Calculated properties

| compound | space group | theory | remark | E_form [eV atom⁻¹] | observed |
|---|---|---|---|---|---|
| ordered Sn₀.₂₅Si₀.₇₅ | P3m1 | DFT (LDA) | doubtful: it includes the strain energy of another functional's geometry | 0.15 | - |
| C40 chromium disilicide | - | SevenNet-0 (machine-learned potential) | - | -0.41 | formation enthalpy -100.5 kJ/mol, or -0.3472 eV/atom (hexagonal, 298 K) |